r²SCAN run on Ge3MnRe [#30] finished: largest atomic moment = 3.07 μB, magnetisation = 0.30 T, size of the spin polarisation at Fermi level = 100 %, lead of parallel spins over the best other order = 68 meV per magnetic atom